Calculated properties

Q: What does DD-PBE0 on HSE06 geometries give for Sn on C's site next to a vacancy of C in C (Fd-3m) (charge -1, spin 1/2, about C2h symmetry, nucleus: C with 4 C at 1.54 to 1.55 Å, 2.41 Å from the atom with the most spin, mean of 4 alike)?
A: The isotropic ¹³C hyperfine coupling a is 10.3 MHz, the axial ¹³C hyperfine coupling b (A∥ = a + 2b) is 1.77 MHz and the net spin on the atom (in its Voronoi cell) is 0.013 electrons.

Q: What does HISS give for a missing nitrogen atom with 2 added hydrogen atoms near the interface of Si₃N₄ with the polar faces of GaN (1.4 Å deep in a-Si₃N₄ on N-face GaN (0001̄), interface 2) (remark: one site in one model; a metastable level in HSE06; the passivant doesn't stay bonded at the defect; the same calculation in HSE06 missed its lab check)?
A: The transition level above valence band of GaN (+3/+2) is 3.80 eV.

Q: What does ωB97M-V/SMD//B3LYP-D4 give for water attack on cluster-modeled AlN (Al(NH₂)₂(NH₃)-NHAl(NH₂)₂(NH₃)) with Al-N bond rupture in aqueous solution (hydrolysis in pure water, 3 additional explicit water molecules) (remark: this method missed its lab check; includes the metal's uptake of water; the metal may hold too few waters; forms with a further bridge, which can be much lower, were left out)?
A: The electronic energy of the reactant complex relative to the separated reactants is -291.5 kJ/mol, the electronic energy of the transition state relative to the separated reactants (Al-N breaks) is -252.8 kJ/mol and the electronic energy of the product complex relative to the separated reactants is -299.6 kJ/mol.

Task: estimate the r²SCAN result for a Ga atom (bonded to 4 O; 3.42 Å from the defect) at interstitial H (charge -1; as a hydroxyl; nearest metals Ga at 2.4 Å, In at 2.6 Å, Ga at 2.6 Å, Ga at 2.9 Å and In at 3.2 Å) in non-crystalline In-Ga oxide of metal composition In:Ga = 1:5 (remark: such values missed their lab check; a learned potential made the glass; metals trap two of the electrons, and in HSE06 such forms are almost never as stable as charge +1; includes a lasting rearrangement of the glass).
Answer: quadrupole coupling C_Q of ⁷¹Ga -9.7 MHz and field-gradient asymmetry η 0.56

Task: estimate the r²SCAN result for a Zn atom occupying an Al lattice site complexed with a C atom occupying a N lattice site in 2H-aluminum nitride (most stable geometry for each charge state) (remark: the pair may not be bound; not checked against measurements).
Answer: relaxation volume (charge -2, Fermi level at the valence band top) 8.5 Å³, relaxation volume (charge -2, Fermi level at the conduction band bottom) -5.0 Å³, slope of the formation energy with tensile biaxial strain in the (001) plane (charge -2, Fermi level at the valence band top) -408 meV/% and slope of the formation energy with tensile strain under uniaxial stress along [100] (charge -2, Fermi level at the valence band top) -146 meV/%

Task: estimate the PW6B95-D3(BJ)//ωB97X-D3(BJ) result for gaseous RhCl3(CO)2.
Answer: energy of the triplet relative to the singlet 38.7 kJ/mol

Task: estimate the HSE result for a substitutional Se impurity complexed with a substitutional Al impurity in diamond cubic silicon (Fd3̄m) (charge 0, spin 1/2, about C3v symmetry, nucleus: Si with 4 Si at 2.36 Å, 3.7 Å from the atom with the most spin, mean of 6 alike) (remark: probably depends on the cell's size).
Answer: net spin on the atom (in its Voronoi cell) 0.014 electrons, net s spin on the atom (in its PAW sphere) 0.002 electrons, net p spin on the atom (in its PAW sphere) 0.001 electrons and net d spin on the atom (in its PAW sphere) 0.001 electrons

Q: What does r²SCAN+rVV10 give for the reaction OH* + EtOH → OEt* + H2O (surface group's replacement) on non-crystalline InGaZnO₄ bearing 6.9 surface OH groups per nm² (cell area 1.16 nm²) (remark: one patch of a glass that a learned potential made)?
A: The highest occupied level of the slab (after the step, with any gaseous product gone, relative to vacuum) is -5.45 eV, the lowest unoccupied level of the slab (after the step, with any gaseous product gone, relative to vacuum) is -3.61 eV and the change in the cell's outward dipole (after the step, with any gaseous product gone, from the surface before the step) is 0.26 e Å.

Task: estimate the HSE06 on r²SCAN geometries result for a Zn atom (bonded to 4 O; 3.96 Å from the defect) at an O vacancy (charge 0; the missing O was bonded to 3 In and 1 Ga; nearest metals In at 1.7 Å, In at 2.3 Å, Ga at 2.5 Å, Ga at 2.8 Å and In at 2.8 Å) in amorphous In-Ga-Zn-O (In:Ga:Zn = 2:3:1) (remark: such values missed their lab check; a learned potential made the glass).
Answer: quadrupole coupling C_Q of ⁶⁷Zn 22.3 MHz

Task: estimate the rev-vdW-DF2 result for an ordered monolayer of the phosphonic acid C6H7O3P (R-PO(OH)2 → RPO3* + H2, R = phenyl) on bare Ag(111) (3.97 molecules per nm², 2 per cell) (remark: this kind of calculation missed its lab check; such changes were mostly too negative).
Answer: change in work function on coating 0.24 eV

Task: estimate the HSE06 on r²SCAN+rVV10 geometries result for Pca2₁ ZrO₂ with 6.25% In on cation sites, compensated by vacancies on 1.56% of O sites ((001) layer under equibiaxial strain of +2%, one Zr₃₀In₂O₆₃ special quasi-random cell, domain-wall-free polarization reversal through the tetragonal phase) (remark: not checked against measurements; the path passes a structure below both polar states; the tetragonal structure is no minimum here, so the path may pass by others).
Answer: switching barrier 30.8 meV per formula unit

Task: estimate the LDA on rescaled PBEsol geometries result for the [11̄2]-oriented step edge on the (110) face of cubic iridium (Fm3̄m) (obtained from the unreconstructed stepped (5 3 1̄) surface with single-layer steps and 4.4 Å terraces) (remark: the same calculation in r2SCAN+rVV10 missed its lab check).
Answer: step formation energy per period 353 meV and step formation energy per length 75.4 meV/Å

Q: What does r²SCAN give for a near-interface germanium interstitial in HfO₂/SiO₂/strained Si₀.₇₅Ge₀.₂₅(001) (lattice-matched in plane to Si) (0.9 Å into the Si0.75Ge0.25 from interface 4, the lower (001) face of Si0.75Ge0.25 against SiO2, bonded to 3 O at charge +2, bonded to 2 Si at charge -1, Fermi level at the VBM of Si0.75Ge0.25, against Ge) (remark: one site in one model; its depth differs with its charge; not checked against measurements)?
A: The formation energy (charge +2) is 3.25 eV.

Q: What does ωB97M-V/SMD//B3LYP-D4 give for NH₄⁺-assisted cleavage by F⁻ of the Ge–Si bond in a GeH₂(OH)-SiH₃ cluster representing SiGe in water (microsolvated by 3 additional H2O, c(preassociated etchant) = 1 mol/L, associative path) (remark: this method missed its lab check)?
A: The electronic energy of the reactant complex relative to the separated reactants is -34.9 kJ/mol, the electronic energy of the first intermediate relative to the separated reactants (adduct) is -26.5 kJ/mol, the electronic energy of the second intermediate relative to the separated reactants (with the bond broken and a new group on the center) is 78.4 kJ/mol, the electronic energy of the third transition state relative to the separated reactants (H transfer) is 91.5 kJ/mol and the electronic energy of the product complex relative to the separated reactants is -30.6 kJ/mol.

Task: estimate the r²SCAN result for a P atom occupying a C lattice site complexed with a Cl atom occupying a C lattice site in 4H-silicon carbide (most stable geometry for each charge state) (remark: not checked against measurements).
Answer: transition level above valence band (0/-1) 2.54 eV, pressure coefficient of the transition level's height above the valence band (0/-1) 6 meV/GPa and pressure coefficient of the transition level's depth below the conduction band (0/-1) -4 meV/GPa

Q: What does HSE06-D3(BJ)//r²SCAN+rVV10 give for the etch step CCl4(g) → CCl3 (on 2 Mg) + Cl (on 2 Mg), where the CCl3 is held only through its Cl, with no bond from its C to the surface (CCl4 breaking its C-Cl bond) on clean (100) facet of MgO (cell area 1.41 nm²) (remark: not checked against measurements; the saddle may be that of another motion)?
A: The activation barrier (from the adsorbed state) is 1.57 eV, the transition-state energy (relative to the separated reactants) is 0.88 eV and the overall barrier (largest rise from any state to a later one) is 1.57 eV.

Task: estimate the HISS result for Nb on Hf's site next to Si on Hf's site in monoclinic HfO2 (P21/c) (net spin 2 μB at charge -1 and 1 μB at charge -2, in a metastable form at charge -2) (remark: the host also self-traps holes; such values missed their lab check).
Answer: emission width at 0 K (hole capture at charge -2) 0.52 eV

Q: What does r²SCAN with half a core hole give for an O atom (neighbours Zn at 1.92 Å (which has 3 O), Zn at 1.98 Å (4 O), Zn at 1.99 Å (4 O), Zn at 2.04 Å (4 O)) in non-crystalline Ga-Zn oxide of metal composition Ga:Zn = 1:2 (undefected host, quenched structure no. 7, broadening width 1 eV, energies corrected to reproduce the experimental peak in ZnO) (remark: such values missed their lab check; a learned potential made the glass)?
A: The onset of the O K-edge absorption (where the cross-section reaches 0.25 Mb) is 532.20 eV, the centroid of the O K-edge absorption (over 528 to 548 eV) is 539.12 eV, the peak energy of the O K-edge absorption (1st of 2 peaks) is 535.1 eV and the peak energy of the O K-edge absorption (2nd of 2 peaks) is 543.5 eV.

Task: estimate the r²SCAN result for amorphous Cu₅₀Zr₅₀ with one Cu atom replaced by Sn (averaged over sites) (remark: not checked against measurements; a learned potential made the glass).
Answer: substitution energy (against bulk Sn and bulk Cu) -0.48 eV

Q: What does PBEsol ΔSCF on r²SCAN+rVV10 geometries give for a C atom (in a molecule with no bond to the surface; bonded to 2 H, O and C; one of 3 alike) of intact adsorbed (3-aminopropyl)triethoxysilane on TMS-functionalized α-cristobalite SiO₂(101) with 2.4 O-TMS and 2.4 OH per nm² (coverage 0.61 × 10¹⁴ cm⁻²) (remark: its lab check passed, but had no case like this; one of several forms of this termination)?
A: The core-level C 1s binding energy (from the vacuum level of the adsorbate-free surface, calibrated to one measured line) is 291.50 eV.

Q: What does r²SCAN give for a freestanding (0001) thin film (t = 2.9 nm) of hexagonal rhenium (P6₃/mmc) (number of atomic layers: 13, T: 300 K, transport axis: [112̄0]) (remark: not checked against measurements; a lower magnetic state may have been missed)?
A: The ballistic conductance per width is 40.6 G₀/nm, the ballistic conductance per cross-sectional area is 1.08 ×10¹⁵ S/m², the ratio to the bulk's ballistic conductance per area is 0.976 and the ratio to the bulk's conductivity (at the same constant relaxation time) is 0.950.

Task: estimate the binary-encounter-Bethe (BEB) theory on G0W0 levels//ωB97X-D3(BJ) result for gaseous InMe2(OH) (name: hydroxodimethylindium) (remark: this method missed its lab check).
Answer: peak total electron-impact ionization cross section 13.1 Å²

Q: What does binary-encounter-Bethe (BEB) theory on Hartree-Fock orbitals with an ωB97M-V threshold give for gaseous SiEtF2 (name: ethyldifluorosilicon) (remark: this method missed its lab check)?
A: The peak total electron-impact ionization cross section is 9.56 Å².

Q: What does r²SCAN give for I diffusing interstitially in cubic ruthenium aluminide (Pm3̄m) (kick-out geometry at rest (I replaces Al, which is ejected), at the highest saddle point of 3D diffusion, nearest neighbours 4 Ru + 4 Al, Ru host atoms relaxed off their sites)?
A: The Bader charge of I is -0.73 e and the Bader volume of I is 20.2 Å³.

Task: estimate the PW6B95-D3(BJ)//ωB97X-D3(BJ) result for the product complex of the gas-phase ligand exchange SiF4 + Al(N(CH3)2)3 → SiF3N(CH3)2 + Al(N(CH3)2)2F (singlet) (remark: not checked against measurements).
Answer: enthalpy at 298 K relative to the separated reactants -150.4 kJ/mol

Q: What does r²SCAN+rVV10//rev-vdW-DF2 give for the elementary step HfNI₂* → HfNI* + I* at the Hf/N-terminated (100) surface of HfN (remark: the same calculation in rev-vdW-DF2 missed its lab check)?
A: The activation barrier from the adsorbed reactant is 0.61 eV.

Task: estimate the LC-ωPBE-D3(BJ)/SMD//B3LYP-D4 result for the aqueous cleavage of the Si-O bond of Si(OH)2-O in the ring Si(OH)2O(SiH2O)2 (a cluster model of strained SiO2) by HO2⁻ (keeping its O-O bond) (3 further explicit waters, etchant at 1 mol/L, associative path) (remark: this method missed its lab check; the change with temperature is unreliable).
Answer: log10 of the Eyring rate per bond in s⁻¹ (80 °C, 1 mol/L of etchant) 4.2

Q: What does HSE give for a H interstitial complexed with an As vacancy defect in zinc blende gallium arsenide (N↑ − N↓ equivalent to 0 μB at q = +2 and 1 μB at q = +1, higher-lying local minimum at q = +1) (remark: one charge is never the lowest (negative U); such energies were too low in their lab check)?
A: The vertical emission energy if radiative (electron capture at charge +2) is 0.14 eV, the vertical photoionization energy (electron release from charge +1) is 1.11 eV, the vertical emission energy if radiative (hole capture at charge +1) is 0.24 eV and the vertical photoionization energy (hole release from charge +2) is 1.21 eV.

Q: What does RPBE//rev-vdW-DF2 give for the reaction TiI4* → TiI3* + I* on Al-terminated γ-TiAl(110) precovered with 8.8 CH3 per nm² (supercell area of 1.37 nm²) (remark: the surface itself rearranges; may include the slab's own magnetism; the layer rearranges into a lower form than its reference; the layer has a lower arrangement that the search missed; counts from the reactant's rearranged layer; the search may have missed a lower arrangement of the layer; may include a further rebuilding of the surface; the layer is metastable; DFT didn't follow the whole path; the reactant is unbound in this method, so this means little)?
A: The activation barrier from the adsorbed reactant is 0.68 eV.

Q: What does r²SCAN molecular dynamics give for the recoil ejection of AlF from the surface of α-Al₂O₃(0001) fluorinated with 15.3 bridging F per nm² (outward-normal kick to the whole AlF group incl. shared ligands, 3 Al-O, 2 Al-F and 1 F-Al bonds to the surface, Al 0.84 Å below the highest atom, 1.37 nm² cell, 0 K, one trajectory, 7.416 eV recoil, departing fragment = kicked atoms plus ligands that stayed on them, minus any that broke away) (remark: may be off, as the trajectory didn't conserve energy well)?
A: The force pulling the departing fragment back (at 9.66 fs) is 5.70 eV/Å, the force pulling the departing fragment back (at 23.48 fs) is 2.99 eV/Å, the force pulling the departing fragment back (at 39.44 fs) is 1.86 eV/Å, the force pulling the departing fragment back (at 59.3 fs) is -0.43 eV/Å, the force pulling the departing fragment back (at 77.01 fs) is 1.91 eV/Å and the force pulling the departing fragment back (at 106.74 fs) is -1.19 eV/Å.

Q: What does binary-encounter-Bethe (BEB) theory on Hartree-Fock orbitals with an ωB97M-V threshold give for gaseous Co(allyl)(CO)3 (name: (allyl)tricarbonylcobalt) (remark: not checked against measurements; its ionization threshold is unsure)?
A: The electron-impact ionization rate coefficient (Maxwellian electrons, kT = 2 eV) is 4.8e-16 m³/s and the electron-impact ionization rate coefficient (Maxwellian electrons, kT = 3 eV) is 3e-15 m³/s.

Task: estimate the rev-vdW-DF2 result for the reaction Rh(acac)(cod)* → Rh(cyclo[CCH2CH2CHCHCH2CH2CH])(acac)* + H* on Rh(211) precovered with 5.6 Al per nm² (1.78 nm² cell, acac: acetylacetonate, cod: 1,5-cyclooctadiene) (remark: this method missed its lab check on clean surfaces' barriers; it may split as it lands).
Answer: activation barrier from the adsorbed reactant 0.66 eV